Calculated properties

Calculations on Bi$_2$In$_{12}$AgCu (space group I4/mmm, no. 139) with r2SCAN+SOC yield a density of states within about 0.4 eV of the Fermi level of 0.420 states/eV per atom.